When intermetallic Hf3Ru2Pt [P4/mmm] (on the lattice of Hf3Ru2Ni) is calculated with DFT-PBEsol, the mean density of states in a window of roughly ±0.2 eV centred on EF is 0.641 states/eV per atom. We ran LDA (VWN) on BaLiSn [P63/mmc] and found that its mean density of states in a window of roughly ±0.2 eV centred on EF is 1.145 states/eV per atom.